ordered Mg0.375Zn0.625O in P3m1, no. 156 (P3m1 configuration, 25% heteroatomic pairs) was studied in rigid-ion Morse (force field), where its energy difference ΔE with respect to the P3m1 arrangement having 12% dissimilar-atom pairs equals -0.129 meV atom⁻¹.
Within r²SCAN, CrMoN2 in P63/mmc (P-3m1 order with 25% unlike pairs) (remark: doubtful: it includes the strain energy of another functional's geometry) is found to have an energy difference ΔE with respect to the P3m1 arrangement having 12% dissimilar-atom pairs of 31.66 meV atom⁻¹.
Within PBE+D3(BJ), ordered MoS0.25Se1.25Te0.5 in P3m1, no. 156 (P3m1 configuration, 15% heteroatomic pairs) is found to have an energy difference ΔE with respect to the P3m1 arrangement having 12% dissimilar-atom pairs of 3.640 meV atom⁻¹.
Within PET-MAD-S 1.6 (machine-learned potential), MoVN2 in P-3m1, no. 164 (P-3m1 configuration, 12% heteroatomic pairs) is found to have an energy difference ΔE with respect to the P3m1 arrangement having 12% dissimilar-atom pairs of 1.338 meV atom⁻¹.